crystal, system, theory, remark, "binding energy against dissociation into 2 free H atoms (positive = bound), with charge 0 conserved [eV]", "dissociation energy into 2 free H atoms, Fermi level at the VBM of Si [eV]", "energy to remove 2 H atoms to the free-atom limit, Fermi level at the Si midgap [eV]", "binding energy vs. 2 free H atoms (bound if > 0), Fermi energy at the conduction-band minimum of Si [eV]"
an O vacancy with added 2 H near the interface of HfO2/SiO2 on Si(001) (model 2), "0.0 Å into the Si from interface 1, the upper (001) face of Si against SiO2", HISS, one site in one model; not checked against measurements, 4.92, 4.92, 4.92, 4.92